First-principles data

Compound & Symmetry & Method & Bulk elastic modulus [GPa] \\
\hline
Ba$_{2}$Sr(BO$_{3}$)$_{2}$ & #12 & r2SCAN meta-GGA & 81 \\